Relaxed structures from a DFT study of F on C's site at the Si core of the Frank partial of vacancy type in SiC (P63mc)

They can include metastable forms and reference structures, such as a clean host or a free molecule. Learned potentials proposed many of the starting structures, and made any amorphous part.

The defect in the dipole's cell (C359FSi360, charge +1), relaxed in r2SCAN:
720
Lattice="15.9459 -19.0004 0.0069 16.0182 19.0004 0.1043 0 0 12.3107" pbc="T T T"
Si 19.471 -8.435 0.049
C 21.248 -9.003 0.052
C 14.197 -6.478 0.05
C 19.479 -6.547 0.072
Si 15.983 -5.924 0.069
Si 21.233 -5.873 0.075
C 16.034 -4.055 0.105
C 21.252 -4.004 0.094
C 10.709 -3.701 0.068
Si 17.798 -3.436 0.111
Si 12.55 -3.332 0.104
C 8.989 2.859 0.12
Si 21.248 3.999 0.145
C 10.688 5.592 0.117
Si 7.116 5.737 0.067
C 16.014 5.922 0.124
C 21.276 5.858 0.105
Si 12.458 6.357 0.12
Si 17.772 6.566 0.115
C 7.122 7.642 0.065
C 12.468 8.233 0.098
C 17.771 8.458 0.091
Si 10.657 8.654 0.088
Si 15.994 9.062 0.092
C 10.657 10.532 0.066
C 17.881 -1.564 0.151
C 12.695 -1.509 0.187
Si 10.983 -0.872 0.237
Si 16.139 -0.936 0.162
Si 21.367 -0.914 0.15
C 16.133 0.928 0.194
Si 14.395 1.546 0.209
Si 19.541 1.552 0.223
C 14.298 3.404 0.164
C 19.496 3.422 0.156
Si 10.736 3.735 0.155
Si 16.036 4.05 0.154
C 11.046 0.916 0.296
C 21.28 0.917 0.304
Si 9.225 1.021 0.399
Si 6.355 0.234 1.223
C 4.487 -0.354 1.346
C 25.262 0.484 1.319
C 7.995 -3.31 1.406
C 2.619 -2.9 1.445
Si 4.452 -2.303 1.419
Si 0.806 0.336 1.429
C 16.782 -16.74 1.468
C 18.617 -14.194 1.52
C 13.236 -13.996 1.501
Si 15.038 -13.459 1.515
Si 20.407 -13.518 1.549
C 15.043 -11.549 1.543
C 9.727 -11.074 1.518
Si 13.286 -10.8 1.537
C 7.941 -8.373 1.5
Si 11.513 -8.131 1.538
C 6.16 -5.666 1.476
Si 7.967 -5.215 1.462
Si 24.26 -1.115 1.523
C 30.885 -0.3 1.544
Si 27.168 0.722 1.471
C 6.346 2.283 1.48
Si 2.67 2.886 1.471
Si 14.959 16.73 1.546
C 20.399 -11.59 1.575
Si 18.608 -10.99 1.563
C 18.597 -9.093 1.582
C 13.265 -8.914 1.555
C 23.917 -8.771 1.605
Si 16.83 -8.449 1.578
Si 22.113 -8.318 1.597
C 16.844 -6.562 1.605
C 22.111 -6.449 1.612
C 11.519 -6.253 1.557
Si 18.61 -5.936 1.615
Si 13.34 -5.823 1.592
Si 23.855 -5.735 1.601
C 18.649 -4.063 1.643
C 13.4 -3.977 1.639
C 23.834 -3.911 1.596
Si 20.398 -3.407 1.642
Si 9.815 -3.007 1.61
Si 25.493 -3.032 1.581
C 29.113 -3.034 1.579
C 27.361 2.628 1.568
Si 29.196 3.09 1.585
Si 8.039 3.301 1.633
Si 23.874 3.82 1.574
C 8.026 5.209 1.619
C 23.93 5.664 1.587
Si 25.747 6.037 1.603
Si 9.776 6.081 1.648
Si 20.413 6.514 1.642
C 9.793 7.963 1.63
Si 7.977 8.355 1.609
C 15.126 8.408 1.635
C 20.417 8.395 1.621
Si 23.989 8.741 1.608
Si 13.331 8.914 1.633
Si 18.654 9.076 1.625
C 13.322 10.81 1.612
C 18.64 10.975 1.607
Si 11.51 11.249 1.61
Si 22.198 11.425 1.602
Si 16.856 11.622 1.606
C 11.494 13.151 1.598
C 16.836 13.548 1.585
Si 13.226 13.996 1.602
Si 18.634 14.172 1.577
Si 15.185 -3.415 1.65
C 15.283 -1.552 1.698
C 20.501 -1.545 1.682
Si 13.555 -0.916 1.725
Si 18.739 -0.938 1.694
Si 16.964 1.559 1.733
C 11.682 3.314 1.707
C 16.901 3.435 1.696
C 22.095 3.366 1.687
Si 13.414 3.98 1.698
Si 18.644 4.055 1.691
C 13.374 5.83 1.664
C 18.643 5.93 1.658
Si 15.128 6.523 1.659
C 9.95 -1.178 1.805
C 13.573 0.924 1.758
C 18.704 0.927 1.752
Si 11.832 1.501 1.809
Si 22.167 1.522 1.875
C 8.764 -0.068 2.047
C 7.279 -0.556 2.612
Si 24.485 1.288 2.828
Si 7.177 -2.505 2.901
Si 3.566 0.31 2.919
C 14.037 -16.67 2.999
Si 15.874 -16.081 3.015
C 15.912 -14.159 3.046
Si 12.379 -13.266 3.048
Si 8.844 -7.835 3.04
C 8.83 -5.938 3.018
Si 5.308 -4.942 3.008
C 5.339 -2.998 2.968
C 1.712 -0.321 2.958
C 28.066 -0.238 2.976
C 3.583 2.24 3
Si 5.404 2.908 3.028
Si 17.714 -13.547 3.063
C 17.715 -11.63 3.094
C 12.382 -11.361 3.071
Si 15.943 -10.956 3.089
Si 21.261 -10.89 3.123
Si 10.634 -10.547 3.061
C 15.935 -9.064 3.11
C 21.248 -9.002 3.131
C 10.598 -8.66 3.071
Si 14.179 -8.353 3.102
Si 19.471 -8.434 3.128
Si 24.794 -8.062 3.142
C 14.197 -6.479 3.128
C 24.794 -6.189 3.138
Si 15.983 -5.924 3.147
Si 10.66 -5.562 3.095
Si 26.517 -5.306 3.134
C 10.709 -3.701 3.146
C 26.487 -3.368 3.121
Si 22.992 -3.326 3.134
Si 28.143 -2.369 3.08
C 23.178 -1.427 3.099
Si 29.954 0.376 3.072
C 24.699 3.107 3.089
Si 26.534 3.381 3.123
C 5.38 4.868 3.081
C 26.596 5.286 3.14
Si 7.115 5.737 3.146
Si 23.07 6.344 3.138
C 7.122 7.642 3.145
C 23.074 8.217 3.145
C 10.657 10.536 3.149
C 21.3 10.854 3.143
C 15.976 10.968 3.149
Si 19.535 11.589 3.142
C 14.152 13.456 3.139
C 19.523 13.51 3.121
Si 15.924 14.177 3.122
C 15.888 16.117 3.095
Si 17.719 16.751 3.085
C 19.48 -6.547 3.151
Si 21.233 -5.871 3.153
C 16.034 -4.055 3.183
C 21.255 -4.003 3.172
Si 17.798 -3.436 3.189
Si 12.55 -3.332 3.182
C 17.881 -1.564 3.228
Si 16.139 -0.936 3.239
Si 21.374 -0.917 3.223
C 8.989 2.859 3.199
C 14.298 3.404 3.241
C 19.498 3.421 3.233
Si 10.736 3.735 3.233
Si 21.249 3.997 3.223
Si 16.036 4.051 3.232
C 10.688 5.593 3.196
C 16.013 5.923 3.202
C 21.276 5.857 3.183
Si 12.458 6.359 3.198
Si 17.771 6.567 3.193
C 12.466 8.236 3.177
C 17.77 8.459 3.169
Si 10.656 8.657 3.168
Si 21.318 8.965 3.156
Si 15.993 9.065 3.17
Si 14.177 11.519 3.151
C 12.695 -1.509 3.265
Si 10.982 -0.872 3.315
C 16.132 0.928 3.272
Si 14.395 1.546 3.287
Si 19.548 1.551 3.299
C 11.045 0.916 3.374
C 21.291 0.916 3.379
Si 9.225 1.021 3.477
Si 6.354 0.234 4.302
C 4.486 -0.354 4.425
C 25.259 0.466 4.412
C 16.776 -16.746 4.546
Si 7.967 -5.215 4.539
C 7.994 -3.31 4.484
C 2.617 -2.898 4.523
Si 4.45 -2.302 4.496
Si 0.781 0.331 4.505
Si 27.177 0.555 4.533
Si 2.662 2.882 4.547
C 18.613 -14.197 4.598
C 13.229 -14.021 4.577
Si 15.03 -13.473 4.591
Si 20.404 -13.519 4.626
C 15.039 -11.558 4.62
C 9.726 -11.077 4.596
Si 18.606 -10.993 4.64
Si 13.285 -10.804 4.615
C 13.265 -8.916 4.633
C 7.942 -8.373 4.578
Si 11.513 -8.132 4.616
C 11.519 -6.253 4.634
C 6.16 -5.666 4.554
C 29.098 -2.933 4.637
Si 24.24 -1.11 4.611
C 30.879 -0.298 4.613
C 6.346 2.283 4.558
C 27.361 2.543 4.631
Si 14.959 16.758 4.631
C 20.397 -11.591 4.653
C 18.596 -9.094 4.66
C 23.92 -8.76 4.68
Si 16.83 -8.45 4.656
Si 22.115 -8.313 4.674
C 16.845 -6.562 4.682
C 22.116 -6.444 4.688
Si 18.61 -5.935 4.692
Si 13.34 -5.823 4.67
Si 23.863 -5.723 4.678
C 18.65 -4.062 4.721
C 13.4 -3.977 4.717
C 23.846 -3.9 4.674
Si 15.185 -3.415 4.728
Si 20.4 -3.406 4.72
Si 9.815 -3.007 4.688
Si 25.499 -2.992 4.667
Si 29.184 3.046 4.652
Si 8.038 3.301 4.711
Si 23.874 3.815 4.652
C 8.026 5.209 4.697
C 23.93 5.66 4.664
C 13.373 5.831 4.742
C 18.642 5.931 4.735
Si 25.747 6.032 4.681
Si 9.775 6.083 4.726
Si 15.126 6.527 4.737
Si 20.412 6.514 4.719
C 9.792 7.965 4.708
Si 7.978 8.361 4.685
C 15.123 8.413 4.713
C 20.416 8.396 4.698
Si 23.989 8.74 4.685
Si 13.326 8.922 4.711
Si 18.653 9.077 4.703
C 13.315 10.822 4.69
C 18.639 10.977 4.685
Si 11.507 11.276 4.682
Si 22.198 11.425 4.679
Si 16.855 11.628 4.683
C 11.492 13.194 4.669
C 16.836 13.555 4.664
Si 13.209 14.07 4.66
Si 18.633 14.175 4.655
C 15.284 -1.552 4.776
C 20.504 -1.544 4.758
Si 13.555 -0.916 4.802
Si 18.741 -0.938 4.77
C 13.574 0.924 4.835
C 18.706 0.927 4.828
Si 16.966 1.56 4.809
C 11.683 3.314 4.784
C 16.901 3.435 4.773
C 22.094 3.366 4.766
Si 13.414 3.981 4.775
Si 18.644 4.055 4.768
C 9.95 -1.178 4.883
Si 11.833 1.501 4.887
Si 22.17 1.521 4.959
C 8.764 -0.069 5.124
C 7.279 -0.556 5.69
Si 24.476 1.284 5.899
C 5.338 -2.998 6.046
Si 7.176 -2.505 5.978
C 1.705 -0.32 6.034
Si 3.559 0.309 5.996
C 14.034 -16.68 6.081
Si 15.869 -16.087 6.091
C 15.909 -14.164 6.124
Si 17.71 -13.55 6.14
Si 12.378 -13.277 6.12
C 12.38 -11.367 6.148
Si 10.634 -10.547 6.136
C 10.599 -8.66 6.148
Si 8.844 -7.835 6.117
C 8.83 -5.938 6.096
Si 5.308 -4.941 6.085
C 28.053 -0.26 6.115
C 3.58 2.239 6.077
Si 5.402 2.907 6.104
C 17.714 -11.633 6.171
Si 15.941 -10.959 6.165
Si 21.261 -10.89 6.2
C 15.934 -9.066 6.186
C 21.249 -9.001 6.207
Si 14.179 -8.354 6.178
Si 19.472 -8.434 6.204
Si 24.794 -8.055 6.219
C 14.197 -6.479 6.206
C 19.481 -6.547 6.227
C 24.797 -6.182 6.216
Si 15.983 -5.924 6.224
Si 21.235 -5.87 6.23
Si 10.66 -5.562 6.173
Si 26.517 -5.287 6.213
C 21.257 -4.002 6.25
C 10.709 -3.701 6.223
C 26.492 -3.352 6.206
Si 22.994 -3.323 6.213
Si 28.147 -2.34 6.179
C 23.168 -1.423 6.186
Si 29.952 0.366 6.153
C 24.697 3.103 6.167
Si 26.538 3.347 6.181
C 5.379 4.868 6.158
C 26.597 5.267 6.21
Si 7.115 5.738 6.222
Si 23.069 6.344 6.213
C 7.122 7.645 6.221
C 23.073 8.217 6.222
C 17.767 8.462 6.246
Si 10.655 8.664 6.243
Si 21.317 8.965 6.232
Si 15.989 9.07 6.247
C 10.658 10.546 6.221
C 21.3 10.854 6.221
C 15.971 10.977 6.225
Si 14.17 11.538 6.221
Si 19.535 11.59 6.219
C 14.139 13.488 6.202
C 19.523 13.511 6.198
Si 15.92 14.187 6.198
C 15.887 16.121 6.177
Si 17.716 16.754 6.164
C 16.034 -4.055 6.261
Si 17.798 -3.436 6.266
Si 12.55 -3.332 6.259
C 17.883 -1.564 6.305
C 12.695 -1.509 6.343
Si 16.14 -0.936 6.317
Si 21.369 -0.915 6.305
C 16.134 0.928 6.349
C 8.989 2.858 6.276
C 14.299 3.404 6.319
C 19.496 3.422 6.311
Si 10.736 3.735 6.31
Si 21.247 3.998 6.299
Si 16.036 4.051 6.309
C 10.688 5.593 6.272
C 16.012 5.924 6.279
C 21.274 5.858 6.259
Si 12.457 6.36 6.275
Si 17.77 6.569 6.27
C 12.464 8.238 6.253
Si 10.982 -0.872 6.392
Si 14.396 1.546 6.364
Si 19.545 1.552 6.377
C 11.045 0.915 6.451
C 21.284 0.917 6.458
Si 9.225 1.021 6.555
Si 6.353 0.234 7.379
C 4.484 -0.354 7.501
C 25.253 0.469 7.498
C 16.775 -16.746 7.625
C 6.16 -5.666 7.631
Si 7.967 -5.215 7.617
C 7.994 -3.31 7.561
C 2.616 -2.897 7.602
Si 4.449 -2.302 7.574
Si 0.777 0.331 7.583
Si 27.169 0.559 7.634
C 6.345 2.283 7.634
Si 2.661 2.882 7.624
C 18.613 -14.198 7.675
C 13.229 -14.02 7.655
Si 15.03 -13.474 7.667
Si 20.404 -13.519 7.703
C 15.039 -11.558 7.698
C 20.397 -11.591 7.729
C 9.726 -11.075 7.67
Si 18.606 -10.993 7.717
Si 13.285 -10.804 7.69
C 18.596 -9.094 7.736
C 13.265 -8.916 7.709
C 7.941 -8.373 7.655
Si 16.83 -8.45 7.732
Si 11.513 -8.132 7.693
C 11.52 -6.253 7.712
Si 13.34 -5.823 7.747
Si 25.498 -2.992 7.75
C 29.096 -2.932 7.733
Si 24.238 -1.109 7.695
C 30.874 -0.298 7.703
C 27.359 2.545 7.713
Si 29.184 3.047 7.726
Si 23.872 3.818 7.724
C 23.929 5.663 7.739
Si 25.746 6.034 7.747
C 11.491 13.194 7.744
C 16.835 13.555 7.739
Si 13.209 14.07 7.738
Si 18.633 14.176 7.732
Si 14.957 16.758 7.717
C 23.92 -8.76 7.755
Si 22.115 -8.313 7.751
C 16.845 -6.562 7.759
C 22.116 -6.444 7.765
Si 18.61 -5.935 7.769
Si 23.863 -5.723 7.756
C 18.65 -4.062 7.798
C 13.4 -3.977 7.794
C 23.846 -3.899 7.753
Si 15.185 -3.414 7.805
Si 20.4 -3.406 7.797
Si 9.815 -3.007 7.765
C 20.504 -1.544 7.84
Si 18.741 -0.937 7.85
Si 8.038 3.301 7.788
C 22.091 3.369 7.842
Si 18.643 4.055 7.845
C 8.026 5.209 7.774
C 13.373 5.831 7.818
C 18.642 5.931 7.812
Si 9.775 6.083 7.802
Si 15.126 6.526 7.814
Si 20.412 6.515 7.796
C 9.792 7.965 7.783
Si 7.978 8.361 7.761
C 15.122 8.413 7.79
C 20.415 8.397 7.775
Si 23.989 8.741 7.761
Si 13.326 8.922 7.786
Si 18.653 9.078 7.78
C 13.315 10.821 7.761
C 18.638 10.978 7.761
Si 11.507 11.276 7.756
Si 22.198 11.425 7.757
Si 16.855 11.628 7.759
C 15.284 -1.552 7.853
Si 13.555 -0.916 7.88
C 13.574 0.924 7.912
C 18.705 0.927 7.907
Si 16.965 1.56 7.887
C 11.683 3.314 7.861
C 16.9 3.435 7.851
Si 13.414 3.981 7.852
C 9.95 -1.178 7.96
Si 11.833 1.501 7.964
Si 22.161 1.525 8.034
C 8.764 -0.068 8.202
C 7.279 -0.556 8.767
Si 24.459 1.298 8.966
C 5.339 -2.998 9.123
Si 7.177 -2.505 9.056
C 1.705 -0.321 9.112
Si 3.563 0.309 9.073
C 14.035 -16.671 9.163
Si 15.873 -16.082 9.167
C 15.911 -14.16 9.203
Si 17.713 -13.547 9.217
Si 12.379 -13.266 9.194
C 17.715 -11.631 9.249
C 12.382 -11.36 9.225
Si 15.943 -10.956 9.241
Si 10.633 -10.546 9.212
C 10.598 -8.66 9.225
Si 8.844 -7.835 9.194
C 8.83 -5.938 9.173
Si 5.308 -4.942 9.163
Si 29.946 0.378 9.239
C 3.582 2.24 9.154
Si 5.403 2.908 9.181
C 24.696 3.114 9.241
Si 26.529 3.389 9.237
C 5.379 4.868 9.234
Si 17.716 16.751 9.243
Si 21.261 -10.89 9.276
C 15.935 -9.064 9.263
C 21.248 -9.002 9.283
Si 14.178 -8.353 9.255
Si 19.471 -8.434 9.281
Si 24.793 -8.062 9.296
C 14.197 -6.479 9.283
C 19.48 -6.547 9.304
C 24.794 -6.189 9.294
Si 15.983 -5.924 9.301
Si 21.233 -5.871 9.307
Si 10.66 -5.562 9.25
Si 26.517 -5.306 9.292
C 16.034 -4.055 9.338
C 21.254 -4.003 9.327
C 10.709 -3.701 9.301
Si 17.798 -3.436 9.343
C 26.486 -3.368 9.291
Si 12.55 -3.332 9.337
Si 22.992 -3.326 9.291
Si 28.14 -2.37 9.282
C 23.175 -1.426 9.272
C 28.053 -0.236 9.256
C 26.595 5.291 9.28
C 10.688 5.592 9.349
Si 7.115 5.737 9.299
C 21.275 5.859 9.337
Si 23.069 6.346 9.29
Si 17.771 6.567 9.348
C 7.121 7.642 9.296
C 12.466 8.236 9.329
C 23.074 8.218 9.299
C 17.77 8.459 9.324
Si 10.655 8.657 9.318
Si 21.317 8.965 9.31
Si 15.993 9.065 9.324
C 10.657 10.536 9.294
C 21.3 10.854 9.298
C 15.976 10.968 9.302
Si 14.177 11.519 9.291
Si 19.535 11.589 9.296
C 14.151 13.456 9.265
C 19.522 13.51 9.275
Si 15.923 14.178 9.274
C 15.885 16.119 9.26
C 17.881 -1.564 9.383
C 12.695 -1.509 9.42
Si 16.139 -0.936 9.394
Si 21.372 -0.915 9.386
C 16.132 0.928 9.427
Si 14.395 1.546 9.441
C 8.989 2.859 9.353
C 14.298 3.404 9.396
C 19.496 3.422 9.389
Si 10.736 3.735 9.388
Si 21.246 4 9.377
Si 16.036 4.05 9.386
C 16.013 5.923 9.356
Si 12.458 6.359 9.352
Si 10.983 -0.872 9.47
C 11.046 0.915 9.528
C 21.286 0.917 9.538
Si 19.544 1.552 9.456
Si 9.225 1.021 9.632
Si 6.355 0.234 10.456
C 7.995 -3.31 10.639
C 4.487 -0.355 10.578
C 25.231 0.492 10.578
Si 27.105 0.738 10.643
C 16.78 -16.741 10.703
C 13.234 -14 10.732
Si 15.037 -13.46 10.744
C 9.726 -11.073 10.748
C 7.941 -8.372 10.733
C 6.16 -5.666 10.709
Si 7.967 -5.215 10.694
C 2.618 -2.9 10.678
Si 4.452 -2.303 10.651
Si 0.798 0.337 10.662
C 6.346 2.283 10.712
Si 2.669 2.886 10.701
C 18.616 -14.195 10.752
Si 20.407 -13.518 10.78
C 15.042 -11.55 10.775
C 20.398 -11.59 10.807
Si 18.608 -10.99 10.793
Si 13.286 -10.8 10.768
C 18.597 -9.093 10.813
C 13.265 -8.914 10.787
C 23.917 -8.771 10.83
Si 16.83 -8.449 10.809
Si 22.113 -8.318 10.828
Si 11.513 -8.131 10.77
C 16.844 -6.562 10.837
C 22.111 -6.449 10.842
C 11.519 -6.253 10.789
Si 18.61 -5.935 10.847
Si 13.34 -5.823 10.824
Si 23.855 -5.734 10.833
C 23.835 -3.91 10.831
Si 9.815 -3.007 10.843
Si 25.493 -3.03 10.837
C 29.11 -3.033 10.796
Si 24.253 -1.116 10.781
C 30.858 -0.299 10.786
C 27.357 2.629 10.772
Si 29.195 3.085 10.795
Si 23.872 3.823 10.803
C 23.93 5.666 10.817
Si 25.746 6.039 10.828
Si 7.977 8.354 10.837
Si 23.989 8.742 10.839
C 13.322 10.81 10.839
C 18.64 10.975 10.839
Si 11.51 11.248 10.828
Si 22.198 11.425 10.834
Si 16.856 11.622 10.837
C 11.494 13.151 10.815
C 16.835 13.549 10.816
Si 13.225 13.995 10.796
Si 18.633 14.172 10.81
Si 14.953 16.731 10.805
C 18.649 -4.063 10.875
C 13.4 -3.977 10.872
Si 15.185 -3.415 10.883
Si 20.398 -3.406 10.874
C 15.283 -1.552 10.931
C 20.501 -1.544 10.917
Si 18.739 -0.938 10.927
Si 8.039 3.301 10.866
C 11.682 3.314 10.939
C 16.9 3.435 10.929
C 22.093 3.369 10.92
Si 13.414 3.98 10.93
Si 18.643 4.055 10.923
C 8.026 5.209 10.851
C 13.374 5.83 10.896
C 18.643 5.93 10.89
Si 9.775 6.081 10.88
Si 15.128 6.523 10.891
Si 20.413 6.514 10.875
C 9.792 7.963 10.861
C 15.126 8.407 10.868
C 20.417 8.396 10.854
Si 13.331 8.914 10.864
Si 18.654 9.076 10.858
C 9.95 -1.178 11.038
Si 13.555 -0.916 10.957
C 13.573 0.924 10.99
C 18.703 0.927 10.984
Si 11.832 1.501 11.042
Si 16.964 1.56 10.965
Si 22.161 1.526 11.116
C 8.764 -0.068 11.279
C 7.279 -0.556 11.845
Si 7.177 -2.505 12.134
Si 24.453 1.305 12.064
C 14.069 -16.603 12.238
Si 15.906 -16.047 12.247
Si 5.308 -4.942 12.241
C 5.339 -2.998 12.201
C 1.711 -0.322 12.189
Si 3.568 0.309 12.15
C 3.583 2.24 12.232
C 15.923 -14.139 12.28
Si 17.723 -13.537 12.295
Si 12.382 -13.259 12.276
C 17.719 -11.624 12.327
C 12.383 -11.357 12.303
Si 15.945 -10.953 12.32
Si 10.634 -10.545 12.292
C 15.936 -9.062 12.342
C 10.598 -8.66 12.303
Si 14.179 -8.352 12.334
Si 8.843 -7.835 12.272
C 8.83 -5.938 12.251
Si 10.66 -5.562 12.328
Si 28.13 -2.773 12.344
C 23.167 -1.423 12.341
F 27.629 -1.229 12.306
Si 30.114 0.509 12.332
Si 5.405 2.908 12.26
C 24.698 3.12 12.321
Si 26.528 3.402 12.338
C 5.38 4.869 12.313
C 15.894 16.106 12.332
Si 17.723 16.748 12.319
Si 21.262 -10.891 12.355
Si 24.784 -8.085 12.374
C 24.774 -6.227 12.372
Si 26.488 -5.405 12.369
C 26.443 -3.545 12.363
Si 22.986 -3.326 12.369
C 26.597 5.296 12.365
Si 23.07 6.346 12.37
C 23.074 8.218 12.377
Si 21.318 8.964 12.388
C 21.301 10.854 12.376
C 15.977 10.964 12.381
Si 14.177 11.511 12.377
Si 19.535 11.588 12.375
C 14.148 13.448 12.357
C 19.523 13.509 12.353
Si 15.924 14.167 12.353
